Compound, System, Theory, Remark, Result
α-cristobalite SiO2(101) with 4.9 single silanols per nm², "W atom (in F4H2NW; bonded to 4 F and N, and to O of the surface) of the adsorbed product of the step O-WF5* + NH3 → O-WF4(NH2)* + HF (earlier: WF6 binds at O-H and loses F as HF), coverage 0.61 per nm²", HSE06 ΔSCF on r²SCAN+rVV10 geometries, "its lab check passed, but had no case like this; its calibration, in a metal, may not carry over; the product may have lower forms; less sure, as electrons probably drifted into a level that the hole pulls down; functionals disagree widely; less sure for a transition metal in a compound", "W 4f7/2 core ionization energy (relative to the vacuum level of the surface with no adsorbate, calibrated using one experimental peak) 43.68 eV"
uncovered (110) face of tungsten, "surface W atom (bonded to 10 W, and to O of the adsorbate; 0.1 Å above the adsorbate-free surface's top heavy atom; one of 3 alike) beside intact adsorbed EtCOOH, coverage 0.88 per nm²", PBEsol ΔSCF on r²SCAN+rVV10 geometries, "its lab check passed, but had no case like this", Fermi-referenced W 4f7/2 XPS binding energy calibrated to a single measured peak 31.40 eV; EB(W 4f7/2) − EB(substrate W 4f7/2) 0.01 eV
uncovered (111) face of copper, "W atom (in C5O5W; bonded to 5 C, and to 3 Cu of the surface) of reacted W(CO)6 (split into C5O5W (on Cu) and CO (on Cu)), coverage 1.14 per nm²", RPBE ΔSCF on r²SCAN+rVV10 geometries, "its lab check passed, but had no case like this; its calibration, in a metal, may not carry over; other products may be lower; less sure for a transition metal in a compound", Fermi-referenced W 4f7/2 XPS binding energy calibrated to a single measured peak 31.23 eV
clean monoclinic HfO₂(001) slab, "W atom (in F5W; bonded to 5 F, and to O of the surface) of reacted WF6 (split into F5OW (with O from the slab, on Hf) and F (on Hf)), coverage 0.95 per nm²", HSE06 ΔSCF on r²SCAN+rVV10 geometries, "its lab check passed, but had no case like this; the surface is metastable, as it has a lower form; its calibration, in a metal, may not carry over; other products may be lower; less sure, as electrons probably drifted into a level that the hole pulls down; functionals disagree widely; less sure for a transition metal in a compound", "W 4f7/2 core ionization energy (relative to the vacuum level of the surface with no adsorbate, calibrated using one experimental peak) 43.74 eV"
monoclinic HfO2(010) between W(110) electrodes, "W atom (bonded to 2 O at 2.21 to 2.23 Å, 7 W at 2.74 to 3.35 Å and 1 Hf at 3.61 Å; in the electrode's outer plane) in a stack", PBEsol ΔSCF on r²SCAN geometries, atoms' shifts narrowly missed their lab check; one small model of the interface, "XPS binding energy of W 4f7/2 with respect to the Fermi level, calibrated to a single experimental line 31.55 eV; XPS binding-energy shift of W 4f referenced to the average line in the electrode's interior 0.46 eV; ΔEB(W 4f, initial state) relative to the electrode interior mean 0.66 eV; total minus initial-state W 4f core-level shift, both referenced to the mean line inside the electrode -0.20 eV"
amorphous SiO₂ film with W(110) top and bottom electrodes and 1.8 × 10¹⁴ cm⁻² of extra oxygen, W atom (bonded to 3 O at 2.17 to 2.25 Å and 8 W at 2.71 to 3.22 Å; in the electrode's outer plane) in a stack, LAK ΔSCF on r²SCAN geometries, "atoms' shifts narrowly missed their lab check; one small model of the interface; the stack has a lower, rebuilt form", "XPS binding energy of W 4f7/2 with respect to the Fermi level, calibrated to a single experimental line 31.77 eV; XPS binding-energy shift of W 4f referenced to the average line in the electrode's interior 0.59 eV"
pristine α-Al₂O₃(0001), "W atom (bonded to 4 N, and to 2 O of the surface) of intact adsorbed W(NtBu)2(NMe2)2, coverage 0.73 per nm²", HSE06 ΔSCF on r²SCAN+rVV10 geometries, "its lab check passed, but had no case like this; its calibration, in a metal, may not carry over; less sure, as electrons probably drifted into a level that the hole pulls down; less sure for a transition metal in a compound", "W 4f7/2 core ionization energy (relative to the vacuum level of the surface with no adsorbate, calibrated using one experimental peak) 40.35 eV"
W(001)/o-Hf₀.₅Zr₀.₅O₂/W(001) capacitor with an excess of 6.0 O/nm², W atom (bonded to 1 O at 1.85 Å and 7 W at 2.62 to 3.23 Å; 3.1 Å from the defect's centre; in the electrode's outer plane that the polarization points away from) at F on O's site (1.9 Å into the orthorhombic Hf0.5Zr0.5O2 from the electrode's outer plane that the polarization points away from) in a stack, r²SCAN ΔSCF, "atoms' shifts narrowly missed their lab check; one small model of the interface; the stack has a lower, rebuilt form", "XPS binding energy of W 4f7/2 with respect to the Fermi level, calibrated to a single experimental line 31.21 eV; W 4f binding energy shift with respect to the average peak position within the electrode without the defect 0.23 eV"